First-principles data

Crystal & Theory & Remark & φ$_{Bn}$ [eV] & φ$_{Bp}$ [eV] \\
\hline
film of Pm$\bar{3}$m Cu$_3$Au (100) on P4/nmm WO$_3$ (001) & r2SCAN+rVV10 with HSE06 band edges & this method failed a lab check: a barrier's change between two metals on one substrate & -0.82 & 2.49 \\